First-principles data

| formula | case | method | remark | log10 of the rate constant (s⁻¹) for reaction from the adsorbed state at 300 °C | log10 of the rate constant (s⁻¹) for reaction from the adsorbed state at 400 °C |
|---|---|---|---|---|---|
| α-cristobalite SiO2(101) with 4.9 single silanols per nm² | reaction O-W(NtBu)2(NMe2)* + N2H4 → O-W(NtBu)2(NHNH2)* + HNMe2 (co-reactant's ligand exchange; following O-H* + W(NtBu)2(NMe2)2 → O-W(NtBu)2(NMe2)* + HNMe2; the grafted W is bonded to one O of the surface), 1.63 nm² cell | transition-state theory on HSE06-D3(BJ)//r2SCAN+rVV10 | r2SCAN+rVV10 missed its lab check on barriers; a higher saddle may lie on the way; a lower path may exist | 3.0 | 4.5 |